Computed values

| Formula | Case | Theory | Remark | Log10 of the equilibrium fractional coverage by the intact molecule, ignoring reactions (250 °C) |
|---|---|---|---|---|
| a-SiO₂ slab with 4.1 surface OH per nm² | H2O adsorbed on a full inhibitor layer of HCOOH (bound by HCOOH + OH* → CHO2* + H2O; 4.1 per nm²), 1.45 nm² supercell, gas pressure 10 Pa | transition-state theory on ωB97M-V//r²SCAN+rVV10 | r2SCAN+rVV10 missed its lab check on layers' densities and losses; one patch of a glass that a learned potential made; the reference surface relaxed to a lower form; the slab has a lower form | -6.1 |